DFT results

orthorhombic Al4P2S3 in No. 36 was studied in HSE06, where its enthalpy of formation equals -0.98 eV atom⁻¹.